Calculated properties

Compound; Space group; System; Method; Remark; Result
trigonal HfS₂; P3̄m1, trigonal; 1T, (0001)[21̄1̄0] shear, other stresses relaxed; r2SCAN+rVV10; the indices depend on the axes' setting, which may be turned 180° about c from the usual one; "E_strain at shear strain γ = 1.4% 0.1 meV per atom; E_strain at shear strain γ = 3.5% 0.8 meV per atom; E_strain at shear strain γ = 5.2% 1.8 meV per atom; E_strain at shear strain γ = 6.1% 2.3 meV per atom; E_strain at shear strain γ = 7% 2.9 meV per atom; E_strain at shear strain γ = 8.4% 4.0 meV per atom"
cubic TaC; Fm3̄m, cubic; tensile axis ∥ [110], all other σij = 0; DFT-r2SCAN; past the first instability in r2SCAN; "strain energy at 40% tensile strain 1211.0 meV per atom; strain energy at 42.5% tensile strain 1304.8 meV per atom; strain energy at 45% tensile strain 1396.6 meV per atom"
TiN; Fm3̄m, cubic; ordered substitutional alloy with W occupying 1/8 of the Ti sites, neutral Ti7WN8 cell of symmetry Fm-3m, in tension along [100], other stresses relaxed; DFT-r2SCAN; -; "strain energy at 13.6% tensile strain 189.1 meV per atom; strain energy at 15% tensile strain 215.3 meV per atom; strain energy at 17.5% tensile strain 262.7 meV per atom"
hexagonal Ti₂AlN; P6₃/mmc, hexagonal; MAX phase, tensile loading along [101̄0] under uniaxial-stress conditions; DFT-r2SCAN; -; "strain energy at 15% tensile strain 184.9 meV per atom; strain energy at 17.5% tensile strain 232.6 meV per atom; strain energy at 20% tensile strain 281.3 meV per atom; strain energy at 22.5% tensile strain 330.0 meV per atom; strain energy at 25% tensile strain 378.5 meV per atom; strain energy at 27.5% tensile strain 426.1 meV per atom"
orthorhombic NiAl₃; Pnma, orthorhombic; Fe3C type, c < a < b setting, sheared along [100] on (010) with all other stresses zero; DFT-r2SCAN; -; "E_strain at shear strain γ = 1.4% 0.6 meV per atom; E_strain at shear strain γ = 3.5% 3.7 meV per atom; E_strain at shear strain γ = 7% 14.9 meV per atom; E_strain at shear strain γ = 10.5% 34.1 meV per atom; E_strain at shear strain γ = 14% 61.0 meV per atom; E_strain at shear strain γ = 17.5% 93.8 meV per atom"
cubic BeSe; F4̄3m, cubic; tensile axis ∥ [110], all other σij = 0; DFT-r2SCAN; -; strain energy at 30% tensile strain 342.9 meV per atom
hexagonal CdS; P6₃mc, hexagonal; wurtzite phase, under uniaxial tensile stress in the [101̄0] direction; DFT-r2SCAN; -; "strain energy at 15% tensile strain 88.0 meV per atom; strain energy at 17.5% tensile strain 117.5 meV per atom; strain energy at 19.4% tensile strain 141.5 meV per atom; strain energy at 20% tensile strain 149.0 meV per atom; strain energy at 20.3% tensile strain 152.9 meV per atom"
hexagonal ZnO; P6₃mc, hexagonal; hexagonal wurtzite, one-dimensional strain perpendicular to (112̄0), lateral cell dimensions kept constant; DFT-r2SCAN; -; strain energy at 18% tensile strain 208.3 meV per atom